Calculated properties

* InLa₂Ge [Amm2, no. 38], neutral antisite In on the La sublattice (In_La) (next to 3 Ge and 4 In), 28-atom supercell, referenced to the pure elements: DFT (PBEsol) defect formation energy 1.08 eV
* AlZnMg₆ [P6̄m2, no. 187], neutral antisite Al on the Zn sublattice (Al_Zn), 48-atom supercell, referenced to the pure elements: HSE06 hybrid DFT (remark: doubtful: it includes the strain energy of another functional's geometry) defect formation energy 0.19 eV